Relaxed structures from a DFT study of P on In's site near the interface of Al2O3 on In-terminated InP(001)

They can include metastable forms and reference structures, such as a clean host or a free molecule. Learned potentials proposed many of the starting structures, and made any amorphous part.

A periodic cell (Al58H2In55O98P49, charge +1, net moment 1 μB), relaxed in r2SCAN:
262
Lattice="11.8136 0 0 0 11.8136 0 0.3338 0.4991 31.6408" pbc="T T T"
In 0.511 0.133 0.06
In 8.989 3.044 0.142
O 7.897 10.846 0.098
In 2.757 3.3 0.209
In 11.503 6.287 0.158
In 6.067 0.032 0.416
In 8.924 9.225 0.898
In 2.94 9.079 0.995
P 4.522 4.744 1.545
P 7.418 1.766 1.7
P 10.295 4.635 1.699
P 1.552 1.707 1.82
P 1.361 7.398 1.841
P 7.318 7.479 1.766
P 10.651 10.771 1.855
P 4.559 10.629 2.04
In 5.904 3.269 3.137
In 8.974 0.298 3.199
In 11.834 3.187 3.189
In 3.072 6.064 3.214
In 8.854 6.085 3.249
In 0.053 9.101 3.308
In 2.983 0.324 3.385
In 5.985 8.981 3.371
P 4.554 1.772 4.75
P 1.562 4.61 4.699
P 7.39 4.631 4.744
P 10.372 7.572 4.72
P 7.517 10.561 4.696
P 10.38 1.759 4.758
P 4.432 7.569 4.793
P 1.56 10.548 4.797
In 6.015 0.221 6.175
In 11.853 0.231 6.202
In 3.029 3.181 6.229
In 8.895 3.195 6.227
In 0.087 6.115 6.164
In 5.958 6.114 6.238
In 8.942 9.077 6.209
In 3.013 9.088 6.274
P 1.539 1.695 7.69
P 7.458 1.688 7.716
P 4.502 4.641 7.74
P 10.405 4.668 7.683
P 1.527 7.585 7.71
P 7.449 7.61 7.698
P 10.409 10.542 7.713
P 4.527 10.575 7.693
In 11.872 3.177 9.148
In 3.023 0.223 9.153
In 8.935 0.209 9.178
In 6.007 3.176 9.202
In 3.017 6.124 9.177
In 8.942 6.144 9.164
In 11.866 9.049 9.193
In 5.977 9.085 9.171
P 4.495 1.699 10.646
P 1.533 10.559 10.64
P 10.432 1.685 10.659
P 1.518 4.66 10.653
P 7.509 4.669 10.697
P 4.517 7.578 10.657
P 10.411 7.557 10.721
P 7.461 10.543 10.663
In 5.994 0.239 12.101
In 3.002 3.18 12.086
In 8.998 3.166 12.145
In 2.995 9.049 12.065
In 8.917 9.06 12.142
In 11.89 0.206 12.156
In 6.004 6.136 12.165
In 11.909 6.088 12.209
P 4.484 10.525 13.491
P 1.496 1.786 13.604
P 7.442 1.781 13.569
P 4.465 4.647 13.589
P 1.508 7.657 13.644
P 10.352 10.564 13.627
P 7.526 7.552 13.682
P 10.512 4.538 13.865
In 3.036 0.246 14.889
In 8.96 0.377 15.032
In 2.925 6.068 15.024
In 6.014 9.163 14.981
In 5.922 3.181 15.078
In 11.745 9.037 15.131
P 11.811 3.253 15.224
In 8.941 6.045 15.258
P 4.62 1.475 16.446
P 4.556 7.556 16.418
P 1.396 10.749 16.356
P 10.505 1.904 16.547
P 1.307 4.611 16.516
P 7.312 10.839 16.452
P 7.368 4.583 16.674
P 10.456 7.478 16.768
In 2.933 9.099 17.441
In 2.985 2.917 17.621
In 8.786 9.16 17.552
In 6.259 6.467 17.979
In 0.351 0.442 18.158
In 8.818 3.077 18.202
O 1.445 7.931 18.352
In 6.035 0.374 18.473
In 0.295 6.215 18.505
O 7.243 8.151 18.58
O 1.481 2.044 18.782
O 7.808 1.43 19.115
O 4.371 3.328 19.112
H 9.665 4.144 19.268
O 2.637 10.145 19.286
O 8.573 10.267 19.362
O 3.351 5.999 19.636
O 4.26 0.689 19.72
Al 1.275 8.999 19.736
O 5.594 10.274 19.795
O 0.66 4.617 19.888
Al 7.092 9.315 19.927
Al 4.554 4.817 19.978
O 6.04 5.811 19.963
O 11.387 9.361 19.996
O 11.464 11.827 20.04
Al 1.069 2.934 20.235
Al 10.055 10.677 20.322
Al 3.928 10.853 20.305
O 11.637 6.939 20.612
Al 4.322 2.227 20.726
Al 7.925 1.421 20.945
O 11.351 2.487 20.983
O 6.205 2.168 21.072
Al 3.036 6.794 21.122
O 2.206 8.308 21.082
O 2.543 2.929 21.214
O 9.485 0.455 21.333
Al 0.381 5.498 21.396
O 7.1 8.235 21.373
Al 6.147 6.709 21.537
Al 10.904 8.349 21.501
O 4.701 3.998 21.559
O 9.507 9.552 21.595
O 8.48 3.065 21.671
Al 11.312 0.827 21.814
O 3.128 10.63 21.961
Al 10.201 3.266 22.129
Al 6.633 3.665 22.1
O 2.052 5.638 22.107
O 4.482 6.895 22.123
O 7.25 11.94 22.104
O 4.222 1.145 22.31
O 10.861 4.892 22.399
O 1.193 0.898 22.524
O 6.856 5.426 22.542
Al 3.003 4.065 22.582
O 9.806 7.39 22.627
Al 2.109 9.237 22.614
Al 8.41 8.566 22.676
O 0.29 9.045 22.671
Al 5.895 1.039 22.794
Al 8.895 11.506 23.003
Al 2.801 12.109 22.983
O 10.793 11.451 23.197
O 10.918 2.267 23.412
O 6.43 2.651 23.537
O 1.546 3.715 23.747
Al 10.175 6.028 23.656
O 2.834 8.09 23.776
Al 0.991 2.022 23.949
O 4.093 4.728 23.854
O 8.482 9.976 23.854
Al 3.76 6.546 23.974
O 7.551 7.693 24.01
Al 11.722 10.215 23.975
O 8.749 1.111 24.133
Al 7.148 6.006 24.244
O 1.744 10.329 24.217
O 8.86 5.179 24.433
O 2.735 1.22 24.522
O 6.081 0.412 24.56
O 11.662 6.352 24.585
Al 7.244 1.731 24.786
O 5.265 6.828 24.847
Al 1.117 5.089 24.867
Al 10.218 1.622 25.087
Al 2.357 8.968 25.245
Al 8.121 8.943 25.287
O 12.007 1.405 25.394
Al 4.972 4.525 25.376
O 6.711 4.736 25.403
O 2.558 5.935 25.374
O 10.944 9.553 25.403
O 6.314 9.552 25.572
O 9.396 7.572 25.739
Al 8.446 4.117 25.888
Al 11.318 7.757 25.87
Al 3.639 1.371 26.049
O 10.148 3.306 25.956
Al 5.366 8.15 26.046
Al 6.029 11.227 26.038
O 4.559 2.936 26.114
O 7.754 2.485 26.234
O 0.99 4.259 26.443
O 1.199 8.307 26.372
O 3.688 8.732 26.354
O 9.675 0.452 26.468
O 4.513 11.787 26.721
O 8.545 9.708 26.891
Al 10.22 10.508 26.881
Al 0.705 0.958 26.984
O 4.457 5.299 26.997
Al 2.577 5.063 27.139
Al 11.356 3.576 27.233
O 11.055 6.521 27.188
Al 9.289 6.63 27.229
O 6.529 7.436 27.232
O 12.021 11.156 27.228
O 2.345 1.42 27.294
O 8.608 5.032 27.428
O 6.888 12.069 27.387
Al 8.376 1.272 27.578
Al 2.562 8.066 27.742
Al 4.78 3.618 27.883
O 11.495 1.978 28.032
O 1.89 6.405 28.098
Al 5.523 6.305 28.254
Al 7.627 8.845 28.251
O 3.037 3.769 28.361
O 10.778 9.41 28.411
O 4.124 7.522 28.53
Al 5.352 12.134 28.522
O 4.854 2.044 28.606
O 6.128 4.605 28.631
Al 12.05 6.118 28.55
O 6.055 9.671 28.611
O 8.539 2.661 28.747
O 8.813 7.46 28.653
O 11.637 4.414 28.813
O 1.97 9.503 28.848
Al 0.379 10.349 28.763
Al 3.035 1.896 28.926
Al 7.857 4.239 28.901
O 9.19 12.104 29.015
O 3.654 11.922 29.324
Al 10.633 1.208 29.41
Al 5.144 8.537 29.56
Al 9.986 8.385 29.673
O 11.446 7.096 29.802
O 8.446 9.527 29.763
O 6.099 7.077 29.917
O 11.774 11.698 29.89
Al 2.994 10.481 29.965
Al 8.026 11.197 29.986
O 6.424 12.01 30.007
O 1.721 2.14 30.141
Al 0.55 3.483 30.166
O 8.11 4.822 30.607
O 10.895 2.469 30.719
O 4.148 9.354 30.708
H 4.286 2.997 30.86
O 1.268 4.73 31.187
O 10.362 8.433 31.427
O 2.099 10.823 31.432
In 6.788 6.206 31.635

A periodic cell (Al58H2In55O98P49, charge +2), relaxed in r2SCAN:
262
Lattice="11.8136 0 0 0 11.8136 0 0.3338 0.4991 31.6408" pbc="T T T"
In 0.498 0.141 0.059
In 8.97 3.047 0.148
O 7.872 10.853 0.111
In 2.739 3.296 0.219
In 11.503 6.269 0.163
In 6.039 0.034 0.418
In 8.893 9.212 0.88
In 2.909 9.076 0.978
P 4.496 4.746 1.539
P 7.384 1.771 1.694
P 10.262 4.636 1.702
P 1.517 1.708 1.824
P 1.336 7.399 1.839
P 7.283 7.478 1.764
P 10.619 10.766 1.838
P 4.521 10.627 2.03
In 5.86 3.26 3.128
In 8.931 0.285 3.172
In 11.777 3.174 3.184
In 3.034 6.056 3.203
In 8.81 6.078 3.243
In 11.822 9.093 3.29
In 2.939 0.306 3.378
In 5.936 8.973 3.36
P 4.502 1.763 4.739
P 1.501 4.609 4.677
P 7.34 4.622 4.739
P 10.326 7.566 4.708
P 7.469 10.556 4.677
P 10.321 1.74 4.752
P 4.38 7.564 4.786
P 1.508 10.533 4.791
In 5.96 0.204 6.151
In 11.782 0.2 6.185
In 2.942 3.158 6.188
In 8.833 3.176 6.214
In 5.892 6.095 6.219
In 11.846 6.107 6.15
In 8.886 9.068 6.182
In 2.95 9.068 6.266
P 1.459 1.673 7.666
P 7.39 1.669 7.709
P 4.388 4.63 7.694
P 10.358 4.646 7.665
P 1.452 7.582 7.721
P 7.387 7.604 7.663
P 10.349 10.51 7.715
P 4.465 10.564 7.677
In 2.931 0.194 9.114
In 5.864 3.144 9.124
In 11.795 3.136 9.134
In 8.89 6.141 9.104
In 5.907 9.059 9.137
In 8.87 0.18 9.158
In 2.924 6.096 9.164
In 11.795 9.031 9.222
P 7.349 4.694 10.539
P 4.377 1.674 10.619
P 4.426 7.565 10.624
P 7.389 10.51 10.639
P 10.341 1.667 10.662
P 1.433 4.613 10.665
P 10.34 7.501 10.741
P 1.467 10.567 10.67
In 8.741 3.164 11.956
In 5.848 11.977 12.03
In 2.977 3.208 12.086
In 5.965 6.16 12.092
In 2.9 8.99 12.059
In 8.86 9.051 12.119
In 11.818 0.223 12.175
In 11.787 5.97 12.241
P 7.274 1.733 13.437
P 4.512 4.632 13.543
P 4.424 10.439 13.49
P 1.427 7.562 13.644
P 10.342 10.518 13.617
P 1.543 1.756 13.698
P 10.109 4.405 13.738
P 7.416 7.601 13.666
In 8.964 0.481 14.813
In 3.047 6.107 14.947
In 6.045 9.266 15.037
In 2.999 11.884 14.963
In 5.851 3.085 15.056
In 11.678 8.942 15.143
In 8.76 6.024 15.161
P 10.342 2.882 15.359
P 0.615 2.446 15.607
P 1.692 4.322 16.314
P 4.669 1.297 16.438
P 4.536 7.641 16.44
P 1.264 10.673 16.44
P 7.522 10.871 16.463
P 7.206 4.599 16.684
P 10.405 7.291 16.706
In 2.793 8.996 17.546
In 8.913 9.117 17.626
In 3.15 2.741 17.723
In 0.435 5.774 18.005
In 6.18 6.547 18.017
In 8.624 3.172 18.201
O 1.354 7.644 18.347
In 6.105 0.319 18.459
O 7.28 8.178 18.593
O 1.551 1.924 18.841
In 1.166 11.688 18.796
H 10.111 3.663 18.902
O 7.825 1.459 19.106
O 4.513 3.312 19.149
O 2.767 10.319 19.202
O 8.618 10.283 19.403
O 3.498 6.023 19.608
O 4.324 0.725 19.735
O 0.667 4.64 19.808
O 5.672 10.307 19.813
Al 0.832 8.279 19.871
Al 7.151 9.335 19.948
O 11.201 9.264 19.934
Al 4.659 4.813 19.995
O 6.149 5.81 19.99
Al 1.111 2.93 20.218
Al 4.03 10.887 20.333
O 11.648 11.691 20.337
Al 10.081 10.722 20.384
Al 4.399 2.239 20.766
O 11.734 7.06 20.807
Al 7.974 1.442 20.957
O 11.412 2.505 20.987
O 2.248 8.322 20.963
O 6.264 2.182 21.106
Al 3.127 6.814 21.09
O 2.595 2.968 21.192
O 9.54 0.51 21.323
Al 0.435 5.506 21.354
O 7.139 8.269 21.398
O 8.533 3.117 21.622
O 4.762 4.013 21.584
Al 6.208 6.728 21.558
Al 10.816 8.428 21.637
O 9.493 9.681 21.723
Al 11.371 0.864 21.91
O 3.184 10.644 21.944
O 2.112 5.643 22.027
Al 10.25 3.289 22.116
Al 6.683 3.689 22.127
O 4.54 6.937 22.117
O 7.301 11.95 22.108
O 4.27 1.143 22.335
O 10.884 4.936 22.343
Al 2.132 9.263 22.521
O 1.26 0.938 22.576
Al 3.044 4.095 22.578
O 6.903 5.451 22.569
O 0.311 9.142 22.64
O 9.754 7.433 22.666
Al 5.949 1.053 22.819
Al 8.365 8.633 22.754
Al 8.93 11.513 23.026
Al 2.845 12.097 23.039
O 10.813 11.514 23.277
O 10.964 2.296 23.402
O 6.483 2.672 23.554
Al 10.196 6.043 23.642
O 1.579 3.766 23.737
O 2.826 8.108 23.708
O 4.118 4.766 23.854
O 8.464 10.024 23.931
Al 1.073 2.064 23.988
Al 3.779 6.581 23.982
Al 11.782 10.283 24.003
O 8.781 1.155 24.125
O 7.535 7.732 24.059
O 1.81 10.386 24.18
Al 7.177 6.035 24.273
O 8.89 5.207 24.436
O 6.122 0.432 24.574
O 2.786 1.264 24.551
O 11.68 6.384 24.561
Al 7.283 1.751 24.811
Al 1.14 5.13 24.871
O 5.274 6.85 24.865
Al 10.256 1.642 25.082
Al 2.385 8.989 25.194
Al 8.123 8.972 25.348
O 12.047 1.449 25.407
Al 4.997 4.568 25.384
O 6.74 4.764 25.419
O 2.578 5.985 25.363
O 10.976 9.586 25.396
O 6.326 9.58 25.612
O 9.414 7.61 25.755
O 10.181 3.335 25.942
Al 8.481 4.14 25.896
Al 11.336 7.793 25.866
Al 3.67 1.414 26.086
O 4.587 2.977 26.122
Al 5.384 8.172 26.07
Al 6.049 11.256 26.06
O 7.785 2.515 26.254
O 1.226 8.341 26.329
O 3.705 8.77 26.311
O 1.02 4.294 26.44
O 9.698 0.48 26.466
O 4.535 11.82 26.741
O 8.572 9.741 26.929
Al 10.244 10.54 26.891
Al 0.727 0.995 27.005
O 4.475 5.336 27
Al 2.602 5.1 27.149
Al 11.379 3.611 27.231
O 11.087 6.553 27.181
Al 9.319 6.658 27.24
O 6.574 7.456 27.232
O 12.04 11.189 27.225
O 2.365 1.461 27.317
O 8.649 5.055 27.433
O 6.907 12.105 27.397
Al 8.401 1.294 27.587
Al 2.583 8.115 27.711
Al 4.802 3.656 27.888
O 11.505 2.015 28.035
O 1.916 6.454 28.085
Al 5.555 6.333 28.252
Al 7.665 8.864 28.285
O 3.061 3.813 28.375
O 10.808 9.432 28.416
Al 12.081 6.156 28.549
O 4.161 7.577 28.48
Al 5.367 12.18 28.533
O 4.87 2.083 28.61
O 6.161 4.63 28.617
O 6.102 9.688 28.644
O 8.845 7.478 28.671
O 8.589 2.684 28.756
O 11.661 4.452 28.808
O 1.996 9.545 28.819
Al 0.4 10.385 28.764
Al 7.887 4.259 28.902
Al 3.052 1.94 28.953
O 9.197 12.119 29.017
O 3.675 11.963 29.344
Al 10.626 1.249 29.409
Al 5.158 8.56 29.562
Al 10.025 8.401 29.687
O 11.488 7.134 29.804
O 8.489 9.548 29.792
O 6.091 7.085 29.92
O 11.777 11.737 29.878
Al 3.009 10.512 29.957
Al 8.031 11.216 29.994
O 6.436 12.044 30.007
O 1.722 2.178 30.148
Al 0.542 3.512 30.172
O 8.11 4.836 30.61
O 10.892 2.499 30.723
O 4.147 9.37 30.7
H 4.269 2.973 30.879
O 1.257 4.755 31.199
O 10.356 8.407 31.449
O 2.083 10.83 31.41
In 6.776 6.205 31.637

A periodic cell (Al58H2In55O98P49, charge +2), relaxed in r2SCAN:
262
Lattice="11.8136 0 0 0 11.8136 0 0.3338 0.4991 31.6408" pbc="T T T"
In 0.508 0.141 0.06
In 8.99 3.053 0.147
O 7.9 10.859 0.1
In 2.757 3.306 0.208
In 11.504 6.298 0.161
In 6.067 0.041 0.415
In 8.925 9.235 0.899
In 2.937 9.088 0.994
P 4.52 4.751 1.54
P 7.414 1.776 1.697
P 10.293 4.648 1.698
P 1.548 1.716 1.821
P 1.358 7.408 1.842
P 7.317 7.489 1.765
P 10.65 10.782 1.856
P 4.558 10.637 2.036
In 5.9 3.277 3.129
In 8.968 0.307 3.189
In 11.83 3.203 3.181
In 3.068 6.071 3.204
In 8.85 6.094 3.245
In 0.05 9.111 3.303
In 2.982 0.33 3.376
In 5.98 8.988 3.364
P 4.553 1.777 4.742
P 10.365 1.78 4.746
P 1.561 4.62 4.697
P 7.383 4.639 4.74
P 10.369 7.58 4.716
P 7.508 10.572 4.689
P 4.424 7.576 4.785
P 1.557 10.558 4.793
In 6.008 0.226 6.166
In 11.851 0.264 6.168
In 3.034 3.19 6.214
In 8.876 3.199 6.223
In 0.079 6.12 6.154
In 5.945 6.12 6.221
In 8.937 9.088 6.191
In 3.007 9.09 6.262
P 1.538 1.713 7.677
P 7.429 1.703 7.729
P 4.509 4.635 7.74
P 10.4 4.662 7.676
P 1.523 7.587 7.706
P 7.435 7.62 7.674
P 4.518 10.581 7.688
P 10.397 10.59 7.672
In 3.02 0.242 9.128
In 11.881 3.19 9.14
In 8.912 6.134 9.12
In 11.862 9.108 9.12
In 8.925 0.225 9.159
In 5.983 3.176 9.236
In 3.005 6.101 9.157
In 5.971 9.088 9.151
P 4.522 7.548 10.623
P 10.357 7.644 10.591
P 1.534 10.578 10.616
P 7.441 10.569 10.646
P 4.436 1.706 10.695
P 10.443 1.686 10.657
P 1.493 4.68 10.676
P 7.533 4.656 10.718
In 3.022 9.055 11.989
In 6.017 0.28 12.1
In 2.923 3.174 12.141
In 5.971 6.094 12.146
In 11.859 6.262 12.065
In 8.858 9.034 12.091
In 11.816 11.944 12.127
In 9.083 3.193 12.172
P 4.54 10.469 13.434
P 7.489 1.811 13.585
P 4.449 4.585 13.611
P 1.506 7.728 13.566
P 10.325 10.468 13.596
P 1.426 1.647 13.703
P 7.476 7.533 13.652
P 10.633 4.793 13.782
In 2.711 5.929 14.867
In 3.066 11.891 14.862
In 8.932 0.261 14.97
In 5.91 9.024 14.984
In 5.965 3.203 15.12
In 11.792 9.058 15.13
In 8.919 6.055 15.172
P 0.31 4.577 15.453
P 0.714 2.475 15.667
P 4.816 1.265 16.334
P 4.463 7.351 16.378
P 1.458 10.681 16.434
P 7.322 10.691 16.385
P 10.57 1.598 16.496
P 7.444 4.578 16.685
P 10.442 7.462 16.744
In 2.934 8.938 17.461
In 8.791 9.112 17.591
In 3.28 2.041 18.014
In 6.248 6.44 17.99
In 8.953 3.011 18.108
In 0.259 0.352 18.214
O 1.391 7.868 18.402
In 6.257 12.04 18.4
In 11.814 6.345 18.639
O 7.183 8.166 18.599
O 1.398 2.025 18.782
O 7.882 1.427 19.098
H 9.856 4.079 19.133
O 4.438 3.286 19.152
O 2.668 10.083 19.274
O 8.556 10.281 19.368
O 4.113 0.746 19.65
O 3.398 6.009 19.642
Al 1.264 9 19.748
O 0.626 4.683 19.837
O 5.62 10.382 19.803
Al 4.563 4.797 19.979
O 6.062 5.783 19.976
Al 7.081 9.326 19.956
O 11.355 9.331 19.985
O 11.513 11.779 20.141
Al 1.055 2.989 20.209
Al 3.9 10.886 20.29
Al 10.046 10.689 20.358
O 11.552 6.935 20.684
Al 4.365 2.244 20.786
Al 7.944 1.427 20.945
O 11.356 2.515 20.976
O 6.223 2.146 21.065
Al 3.041 6.793 21.119
O 2.168 8.287 21.093
O 2.537 2.963 21.191
O 9.495 0.472 21.335
Al 0.373 5.496 21.418
O 7.076 8.245 21.389
Al 6.141 6.699 21.547
Al 10.875 8.373 21.549
O 4.713 3.985 21.579
O 9.48 9.566 21.61
O 8.485 3.079 21.657
Al 11.325 0.851 21.849
O 3.111 10.626 21.937
Al 10.2 3.274 22.137
Al 6.649 3.663 22.106
O 2.043 5.637 22.09
O 4.478 6.901 22.131
O 7.267 11.926 22.096
O 4.245 1.095 22.283
O 10.853 4.898 22.418
O 1.209 0.912 22.537
Al 2.993 4.079 22.59
O 6.857 5.426 22.553
Al 2.101 9.236 22.615
O 9.785 7.412 22.664
Al 8.384 8.577 22.705
O 0.281 9.071 22.681
Al 5.916 1.011 22.808
Al 8.899 11.511 23.02
Al 2.8 12.092 22.997
O 10.79 11.46 23.212
O 10.926 2.256 23.397
O 6.433 2.635 23.529
O 1.542 3.729 23.749
Al 10.166 6.043 23.681
O 2.828 8.098 23.78
O 4.085 4.739 23.857
O 8.475 9.984 23.874
Al 1.014 2.03 23.963
Al 3.756 6.556 23.991
O 7.533 7.699 24.028
Al 11.729 10.237 23.997
O 8.749 1.128 24.131
O 1.761 10.351 24.21
Al 7.14 6.009 24.259
O 8.853 5.184 24.442
O 2.759 1.238 24.515
O 6.093 0.403 24.562
O 11.665 6.364 24.587
Al 7.244 1.735 24.799
Al 1.114 5.099 24.882
O 5.261 6.826 24.861
Al 10.223 1.624 25.091
Al 8.118 8.947 25.307
Al 2.364 8.983 25.251
O 12.015 1.407 25.394
Al 4.964 4.539 25.385
O 6.706 4.731 25.406
O 2.557 5.945 25.38
O 10.947 9.564 25.412
O 6.313 9.553 25.581
O 9.4 7.576 25.74
O 10.153 3.311 25.948
Al 8.446 4.12 25.895
Al 11.322 7.769 25.88
Al 6.03 11.225 26.05
Al 3.645 1.382 26.059
O 4.561 2.945 26.116
Al 5.368 8.152 26.062
O 7.756 2.49 26.243
O 1.203 8.321 26.371
O 3.692 8.742 26.357
O 9.675 0.457 26.465
O 0.991 4.263 26.45
O 4.513 11.792 26.72
O 8.547 9.713 26.903
Al 10.219 10.517 26.894
Al 0.704 0.967 26.993
O 4.456 5.306 27.006
Al 11.351 3.585 27.239
Al 2.578 5.069 27.153
O 11.059 6.529 27.191
Al 9.292 6.636 27.234
O 6.538 7.435 27.235
O 12.021 11.165 27.233
O 2.345 1.43 27.295
O 8.615 5.035 27.431
O 6.888 12.076 27.389
Al 8.378 1.274 27.583
Al 2.563 8.076 27.748
Al 4.784 3.625 27.888
O 11.489 1.986 28.032
O 1.89 6.415 28.101
Al 5.529 6.31 28.262
Al 7.629 8.847 28.263
O 3.041 3.775 28.37
O 10.779 9.417 28.416
O 4.129 7.53 28.527
Al 5.353 12.14 28.527
O 4.856 2.049 28.605
O 6.134 4.608 28.633
Al 12.051 6.126 28.557
O 6.056 9.674 28.611
O 8.817 7.464 28.659
O 8.552 2.664 28.75
O 11.636 4.423 28.817
O 1.971 9.511 28.849
Al 0.379 10.358 28.77
Al 3.036 1.903 28.932
Al 7.863 4.242 28.906
O 9.191 12.103 29.01
O 3.655 11.93 29.325
Al 10.627 1.219 29.414
Al 5.144 8.544 29.563
Al 9.989 8.391 29.68
O 11.448 7.107 29.806
O 8.447 9.53 29.773
O 6.1 7.084 29.919
O 11.769 11.708 29.892
Al 2.994 10.489 29.967
Al 8.028 11.202 29.989
O 6.427 12.015 30.007
O 1.717 2.146 30.141
Al 0.548 3.491 30.171
O 8.113 4.828 30.609
O 10.894 2.478 30.724
O 4.147 9.361 30.709
H 4.283 2.99 30.863
O 1.268 4.738 31.189
O 10.366 8.442 31.432
O 2.096 10.832 31.431
In 6.792 6.213 31.637
